Calculated properties

[PBEsol] tetragonal intermetallic Zr₂Cu (space group I4/mcm, tetragonal): resistivity at 300 K of a square wire 8 nm wide = 90.5 μΩ cm
[PBEsol] tetragonal neodymium copper germanide (NdCu₂Ge₂) (space group I4/mmm, tetragonal): resistivity at 300 K of a square wire 8 nm wide = 28.8 μΩ cm